Calculated properties

r2SCAN gives Ga₂FeS₄ (I4̄2m) an average spin moment m_s per Fe site including the moments it induces of 4 μB.
r2SCAN predicts that Sc3Hf3MnSb2 (P-62m) has an average spin moment m_s per Mn site including the moments it induces of 2.39 μB.